Calculated properties

| Formula | Space group | Case | Functional | Remark | Formation energy per atom [eV per atom] |
|---|---|---|---|---|---|
| rhombohedral BiNiO₃ | R3c | - | PBE | - | -0.96 |
| orthorhombic CO₄Si | C222₁ | - | LDA | - | -2.08 |
| triclinic Ba₅Co₂Cr₃O₁₄ | P1 | - | PBE+U | - | -2.44 |
| NiCuAl2 | P4/mmm | - | PBEsol | - | -0.47 |
| cubic O₈Si₃Ti | P4̄3m | - | PBE | doubtful: it includes the strain energy of another functional's geometry | -1.90 |
| monoclinic Ge₂Ni₃RuSi₂ | Pm | - | PBEsol | - | -0.48 |
| TaNbW2 | C2/m | C2/m order with 67% unlike pairs | PBE | - | -0.06 |
| tetragonal NbRu₆Ta | P4/mmm | - | PET-MAD-S 1.6 (machine-learned potential) | - | -0.17 |
| tetragonal Al₂RhRu | P4/mmm | - | PET-OMat-S (machine-learned potential) | - | -0.90 |
| hexagonal Ru₃Ta | P6₃/mmc | - | PET-OMat-S (machine-learned potential) | - | -0.17 |
| InAlBN3 | P3m1 | - | MACE-MPA-0 (machine-learned potential) | - | -0.42 |
| tetragonal Ni₄Si₇V₄ | I4/mmm | - | PBE | - | -0.51 |